First-principles data

transition-state theory on optB88-vdW//r²SCAN+rVV10 predicts that the reaction Mo(cht)(CO)3 → Mo(cht)(CO)2* + CO* (and then CO leaves to the gas; Mo(cht)(CO)3 = tricarbonyl(cycloheptatriene)molybdenum) at a full inhibitor layer of ethanol (bound by EtOH → C2H5O* + ½ H2; 6.7 per nm²) on bare TiN(100) surface (1.78 nm² cell, gas at 10 Pa) (remark: not checked against measurements; a higher saddle may lie on the way; from a constrained structure, not a true saddle; with estimated vibrations) has a log10 of the reverse rate constant in s⁻¹ (250 °C) of 6.1 and a log10 of the reaction probability per collision (250 °C) of -24.3.

transition-state theory on r²SCAN+rVV10 predicts that bis(cyclopentadienyl)dihydridomolybdenum adsorbed on a full inhibitor layer of aniline (bound by aniline → C6H6N* + ½ H2; 2.7 per nm²), less one molecule per cell, on clean (110) surface of tungsten (1.48 nm² cell) (remark: not checked against measurements; with estimated vibrations) has a Arrhenius activation energy of molecular desorption (250 °C) of 1.94 eV, a log10 of the prefactor of molecular desorption in s⁻¹ (250 °C) of 17.9, a log10 of the rate constant of molecular desorption in s⁻¹ (150 °C) of -5.2, a log10 of the rate constant of molecular desorption in s⁻¹ (250 °C) of -0.8 and a log10 of the rate constant of molecular desorption in s⁻¹ (350 °C) of 2.2.

transition-state theory on optB88-vdW//r²SCAN+rVV10 predicts that tris(acetylacetonato)ruthenium adsorbed on a full inhibitor layer of butanethiol (bound by BuSH → C4H9S* + ½ H2; 5.7 per nm²), less one molecule per cell, on clean (0001) surface of ruthenium (1.57 nm² cell, gas at 10 Pa) (remark: not checked against measurements; with estimated vibrations) has a log10 of the equilibrium fractional coverage by the intact molecule, ignoring reactions (250 °C) of -3.7.

optB88-vdW//r²SCAN+rVV10 predicts that a full inhibitor layer of bis(dimethylamino)dimethylsilane (bound by SiMe2(NMe2)2 + H* → SiC4H12N* + C2H7N) on wurtzite CoO(0001) with 5.7 bridging OH per nm² (a model of native cobalt oxide) (1.40 nm² cell, 2.8 molecules per nm²) (remark: r2SCAN+rVV10 missed its lab check on layers' densities and losses; this form may be reached only by further steps; this method nearly closes the oxide's gap) has a mean reaction energy per molecule of -1.15 eV.

transition-state theory on r²SCAN+rVV10 predicts that the reaction [C6H3N3]H* + RuO4 → [C6H3N3]ORuO2(OH)* at a full inhibitor layer of benzotriazole (bound by benzotriazole → C6H4N3* + ½ H2; 4.7 per nm²) on bare Cu(111) (1.48 nm² cell, gas at 10 Pa) (remark: not checked against measurements; from a constrained structure, not a true saddle; the adsorbed precursor is ionized, so this holds only at about one per cell; with estimated vibrations) has a log10 of the net rate per site in s⁻¹, ignoring competing reactions (150 °C) of -0.5, a log10 of the net rate per site in s⁻¹, ignoring competing reactions (250 °C) of -0.4 and a log10 of the net rate per site in s⁻¹, ignoring competing reactions (350 °C) of -0.2.

r²SCAN+rVV10 predicts that tricarbonyl(trimethylenemethane)ruthenium adsorbed on a full inhibitor layer of (dimethylamino)dimethyl(octyl)silane (bound by SiMe2(nOct)(NMe2) + H* → SiC10H23* + C2H7N; 2.8 per nm²), less one molecule per cell, on amorphous SiO2 with 4.1×10¹⁴ OH/cm² (1.45 nm² cell) (remark: one patch of a glass that a learned potential made; the reference layer relaxed to a lower form; the slab has a lower form) has a shortest distance from the molecule's H to an inhibitor's H of 2.24 Å, a height of the precursor's Ru above the undisturbed layer's top heavy atom of -2.4 Å and a net Bader charge of the adsorbed molecule of -0.02 e.

transition-state theory on r²SCAN+rVV10 gives the reaction Ta(NMe2)5 → Ta(NMe2)4* + NMe2* (Ta(NMe2)5 = pentakis(dimethylamido)tantalum) on bare cubic-phase TaN(100) with a distortion (1.54 nm² cell, gas at 10 Pa) (remark: this method missed its lab check on sticking probabilities; a higher saddle may lie on the way; a structure isn't fully relaxed; the adsorbed molecule has a nearly broken bond; the ideal slab's distortion is peculiar to this cell; the saddle covers only part of the step; the saddle may be that of another motion) a Arrhenius activation energy of the reaction from the adsorbed state (250 °C) of 0.13 eV, a log10 of the prefactor of the reaction from the adsorbed state in s⁻¹ (250 °C) of 12.9 and a log10 of the rate constant of the reaction from the adsorbed state in s⁻¹ (250 °C) of 11.6.

transition-state theory on ωB97M-V//r²SCAN+rVV10 predicts that the reaction O-H* + Hf(NEtMe)4 → O-Hf(NEtMe)3* + HNEtMe (Hf(NEtMe)4 = tetrakis(ethylmethylamido)hafnium) on amorphous HfO2 with 6.7×10¹⁴ OH/cm² (1.19 nm² cell, gas at 10 Pa) (remark: r2SCAN+rVV10 missed its lab check on sticking probabilities; an upper limit; one patch of a glass that a learned potential made) has a log10 of the reaction probability per collision (250 °C) of 0.0.

transition-state theory on optB88-vdW//r²SCAN+rVV10 gives the reaction O-H* + Ru(tmm)(CO)3 → O-Ru(CO)3(tmm·H)* (Ru(tmm)(CO)3 = tricarbonyl(trimethylenemethane)ruthenium) at a full inhibitor layer of butanethiol (bound by BuSH + OH* → C4H9S* + H2O; 4.1 per nm²), less one molecule per cell, on amorphous MoO3 slab with a surface OH density of 4.1 per nm², modeling the native oxide on molybdenum (1.46 nm² cell, gas at 10 Pa) (remark: not checked against measurements; from a constrained structure, not a true saddle; one patch of a glass that a learned potential made; with estimated vibrations) a Arrhenius activation energy of the reaction from the adsorbed state (250 °C) of 1.68 eV, a log10 of the rate constant of the reaction from the adsorbed state in s⁻¹ (250 °C) of -3.0, a log10 of the reverse rate constant in s⁻¹ (250 °C) of 0.4 and a log10 of the forward rate per site in s⁻¹, ignoring the reverse reaction (250 °C) of -7.3.

transition-state theory on rev-vdW-DF2//r²SCAN+rVV10 gives the reaction Ru(chd)(CO)3 → Ru(chd)(CO)2* + CO (Ru(chd)(CO)3 = tricarbonyl(1,3-cyclohexadiene)ruthenium) on OH-terminated a-WO3 (4.1 OH/nm²) as a model for tungsten native oxide (1.46 nm² cell, gas at 10 Pa) (remark: this method missed its lab check on sticking probabilities; a lower path may exist; one patch of a glass that a learned potential made) a log10 of the net rate per site in s⁻¹, ignoring competing reactions (150 °C) of -13.0, a log10 of the net rate per site in s⁻¹, ignoring competing reactions (250 °C) of -10.5, a log10 of the net rate per site in s⁻¹, ignoring competing reactions (350 °C) of -8.8 and a log10 of the net rate per site in s⁻¹, ignoring competing reactions (450 °C) of -7.5.

transition-state theory on r²SCAN+rVV10 gives the reaction Ta(NtBu)(NMe2)3 → C10H26N4Ta* + H* (by C-H scission; Ta(NtBu)(NMe2)3 = (tert-butylimido)tris(dimethylamido)tantalum) at a full inhibitor layer of (dimethylamino)trimethylsilane (bound by SiMe3(NMe2) → SiC5H14N* + ½ H2; 2.0 per nm²) on clean (110) surface of molybdenum (1.54 nm² cell, gas at 10 Pa) (remark: not checked against measurements; a product has no bond to the surface, and might desorb; with estimated vibrations) a log10 of the reverse rate constant in s⁻¹ (250 °C) of 7.5.

rev-vdW-DF2//r²SCAN+rVV10 gives the reaction MoH(C5H5)2* + H2 → MoH2(C5H5)* + CpH on amorphous TiO2 with 4.1 OH per nm², carrying the product of O-H* + MoCp2H2 → O-MoH(C5H5)2* + H2 (1.46 nm² cell) (remark: not checked against measurements; a lower path may exist; one patch of a glass that a learned potential made; the reference surface relaxed to a lower form; the surface rearranged as it relaxed) a transition-state energy (relative to the separated reactants) of 1.54 eV.

r²SCAN+rVV10 predicts that the reaction N-H* + Ir(MeCp)(chd) → N-Ir(chd)* + MeCpH (Ir(MeCp)(chd) = (1,3-cyclohexadiene)(methylcyclopentadienyl)iridium) on a-Si3N4 with an areal density of 4.3 per nm² for NH2 and 4.3 per nm² for NH (1.16 nm² cell) (remark: one patch of a glass that a learned potential made; the slab has a lower form) has a zero-point correction to the transition-state energy (relative to the separated reactants) of -0.08 eV.

transition-state theory on r²SCAN+rVV10 gives the reaction O-[C3H9Si]* + HfCl4 → O-HfCl3* + [C3H9Si]Cl at a full inhibitor layer of (dimethylamino)trimethylsilane (bound by SiMe3(NMe2) + H* → SiC3H9* + C2H7N; 2.3 per nm²), less one molecule per cell, on rutile SnO2(110), hydroxylated (terminal OH: 4.7 nm⁻², bridging OH: 4.7 nm⁻²) (1.29 nm² cell, gas at 10 Pa) (remark: not checked against measurements; from a constrained structure, not a true saddle; sensitive to the slab's thickness; with estimated vibrations) a log10 of the net rate per site in s⁻¹, ignoring competing reactions (150 °C) of -17.2, a log10 of the net rate per site in s⁻¹, ignoring competing reactions (250 °C) of -11.4 and a log10 of the net rate per site in s⁻¹, ignoring competing reactions (350 °C) of -7.5.